compound & space group & method & result \\
\hline
Na2O2 & P63/mmc & r²SCAN & total (electronic + ionic) dielectric constant 6 \\
AlPa5Sb3 & P63/mcm, no. 193 & r²SCAN+rVV10 & site magnetic moment (max.) 0.37 Bohr magnetons; μ_0M_s 0.06 T; absolute value of the spin polarization at EF 18 %; energy gain of the FM state over the most stable alternative spin configuration 4.6 meV per magnetic atom \\